Simulation summary

[PBEsol] ordered Hf0.5Zr0.5N [P-6m2, #187]: density of states within about 0.2 eV of the Fermi level = 0.257 states/eV per atom
[PBE+D3(BJ)] In2SbBi [P4mm], -1.2% biaxial strain in the (110) plane (remark: doubtful): density of states within about 0.2 eV of the Fermi level = 0.338 states/eV per atom, energy relative to the unstrained cell = 2.026 meV/atom
[vdW-DF-cx] sudovikovite (PtSe2): density of states within about 0.2 eV of the Fermi level = 0.237 states/eV per atom
[PBEsol] NbH [I4/mmm], +0.75% biaxial strain in the (001) plane: density of states within about 0.2 eV of the Fermi level = 0.509 states/eV per atom, mean Fermi velocity = 4.988 10⁵ m/s, energy relative to the unstrained cell = 0.596 meV/atom, mean in-plane stress, positive in tension = 1.885 GPa
[PBE] PdNi3Si4 [Pm, #6]: density of states within about 0.2 eV of the Fermi level = 0.260 states/eV per atom
[RPBE+SOC] TiN [Fm-3m, #225], fixed ZrN cell: density of states within about 0.2 eV of the Fermi level = 0.627 states/eV per atom, mean Fermi velocity = 5.146 10⁵ m/s, shear modulus (Hill average) = 71.40 GPa, Young's modulus (Hill average) = 164.5 GPa, elastic constant C11 = 122.7 GPa, elastic constant C12 = 56.91 GPa; vs expt.: unstrained TiN (cubic, Fm-3m): shear modulus = 192 GPa, Young's modulus = 370 GPa
[RPBE] Ni2CuZn3 [P4/mmm, #123], -1% isotropic strain within the (110) plane: density of states within about 0.2 eV of the Fermi level = 0.424 states/eV per atom, energy relative to the unstrained cell = 1.886 meV/atom, mean in-plane stress, positive in tension = -2.263 GPa
[RPBE+D3] BeCe2As2Te [P-6m2, #187] (remark: doubtful): density of states within about 0.2 eV of the Fermi level = 2.007 states/eV per atom, spin polarisation near the Fermi level = 99.07 %
[revPBE] Ca2CoAg [P4/mmm, #123], +1% isotropic strain within the (001) plane: density of states within about 0.2 eV of the Fermi level = 1.138 states/eV per atom, mean Fermi velocity = 2.265 10⁵ m/s, spin polarisation near the Fermi level = -67.53 %, largest spin moment on one atom = 1.298 μB, energy relative to the unstrained cell = 1.050 meV/atom, mean in-plane stress, positive in tension = 0.593 GPa
[PBE] Y2FeAlO6 [Fm-3m], at 20 GPa: density of states within about 0.2 eV of the Fermi level = 0.348 states/eV per atom, spin polarisation near the Fermi level = -99.98 %, largest spin moment on one atom = 0.792 μB
[rSCAN] TaWSe4, ultrathin sheet, uniaxial ΔL/L0 = +2% along the in-plane direction orthogonal to a shortest lattice vector: density of states within about 0.2 eV of the Fermi level = 0.471 states/eV per atom
[PBE] RbInCu2O4 [Amm2, #38]: density of states within about 0.2 eV of the Fermi level = 0.491 states/eV per atom
[PBEsol] SnSi3C2Ge2 [Pmm2, #25], -0.75% axial strain in the [010] direction: density of states within about 0.2 eV of the Fermi level = 0.235 states/eV per atom, energy relative to the unstrained cell = 0.445 meV/atom, uniaxial stress, positive in tension = -1.039 GPa
[PBEsol] Bi2NbTe3 [P-3m1, #164], fixed Bi2SbTe3 cell (remark: doubtful): density of states within about 0.2 eV of the Fermi level = 1.221 states/eV per atom
[r2SCAN] CoPdNi2Ge4 [Pm]: density of states within about 0.2 eV of the Fermi level = 0.288 states/eV per atom
[PBEsol] body-centered cubic Mo, (001) in-plane biaxial strain of +2.4%, no out-of-plane cell relaxation: density of states within about 0.2 eV of the Fermi level = 0.640 states/eV per atom, mean Fermi velocity = 7.597 10⁵ m/s, energy relative to the unstrained cell = 34.44 meV/atom, mean in-plane stress, positive in tension = 14.17 GPa
[LAK] CoFe [P-6m2, #187], +2% axial strain in the [0001] direction (remark: doubtful): density of states within about 0.2 eV of the Fermi level = 1.786 states/eV per atom, mean Fermi velocity = 2.519 10⁵ m/s
[vdW-DF-cx] Mn3CoSi4 [R3, #146], -2% axial strain in the [0001] direction: density of states within about 0.2 eV of the Fermi level = 0.714 states/eV per atom, spin polarisation near the Fermi level = -5.25 %, largest spin moment on one atom = 0.467 μB
[PBEsol] PtCo3SnS2 [R-3m] (remark: doubtful): density of states within about 0.2 eV of the Fermi level = 0.837 states/eV per atom, spin polarisation near the Fermi level = -6.65 %
[r2SCAN] CuGaS2 [P3m1, #156], -3% isotropic strain within the (0001) plane (remark: doubtful): density of states within about 0.2 eV of the Fermi level = 0.030 states/eV per atom
[LDA] MnCoPd3Pt3 [Pmm2]: density of states within about 0.2 eV of the Fermi level = 1.342 states/eV per atom, spin polarisation near the Fermi level = -38.79 %, largest spin moment on one atom = 3.769 μB
[PBEsol] InBSb2 [P-4m2, #115], +1.5% axial strain in the [001] direction (remark: doubtful): density of states within about 0.2 eV of the Fermi level = 0.147 states/eV per atom
[PBE] GeVCSn [P3m1, #156]: density of states within about 0.2 eV of the Fermi level = 0.605 states/eV per atom, mean Fermi velocity = 3.036 10⁵ m/s, spin polarisation near the Fermi level = -1.15 %, largest spin moment on one atom = 1.310 μB
[LDA] TiGe [Fm-3m, #225]: density of states within about 0.2 eV of the Fermi level = 0.310 states/eV per atom, mean Fermi velocity = 3.645 10⁵ m/s, shear modulus (Hill average) = 34.07 GPa, Young's modulus (Hill average) = 93.96 GPa, elastic constant C11 = 299.9 GPa, elastic constant C12 = 43.93 GPa
[LDA] AuAg3 [Cmmm], +1.5% uniaxial strain along [001]: density of states within about 0.2 eV of the Fermi level = 0.282 states/eV per atom
[PBEsol] CoZnAsBr [R3m, #160]: density of states within about 0.2 eV of the Fermi level = 0.359 states/eV per atom, mean Fermi velocity = 3.581 10⁵ m/s
[TPSS] WMo2 [Fmmm, #69]: density of states within about 0.2 eV of the Fermi level = 0.559 states/eV per atom, mean Fermi velocity = 7.384 10⁵ m/s
[BLYP] WRu2Al [Fm-3m, #225], fixed NbRu2Al cell: density of states within about 0.2 eV of the Fermi level = 1.161 states/eV per atom, mean Fermi velocity = 2.197 10⁵ m/s
[PBE] YSbTe4 [P-6m2], at 3 GPa: density of states within about 0.2 eV of the Fermi level = 0.597 states/eV per atom
[PBEsol] HfVO4 [I-4m2], started as I-4m2: density of states within about 0.2 eV of the Fermi level = 0.553 states/eV per atom, spin polarisation near the Fermi level = 94.20 %, largest spin moment on one atom = 0.993 μB
[PBE] Ru3Ni [Pmmm, #47], -1% isotropic strain within the (001) plane: density of states within about 0.2 eV of the Fermi level = 1.214 states/eV per atom, mean Fermi velocity = 3.769 10⁵ m/s, energy relative to the unstrained cell = 4.748 meV/atom, mean in-plane stress, positive in tension = -5.838 GPa
[LDA] PdNi [R-3m, #166]: density of states within about 0.2 eV of the Fermi level = 1.612 states/eV per atom, mean Fermi velocity = 2.900 10⁵ m/s, spin polarisation near the Fermi level = -69.86 %, largest spin moment on one atom = 0.758 μB